DFT results

crystal  system  functional  mean electronic relative permittivity
lithium niobite (LiNbO2)  biaxial ε_∥ = +0.5%, (0001) plane  DFT (PBEsol)  8.693